Calculated properties

ωB97X-D3(BJ) gives gaseous Ge2H4⁺ (doublet, cation of: digermene) a Hirshfeld charge on each GeH2 group of 0.50 e and a Hirshfeld spin population on each GeH2 group of 0.50.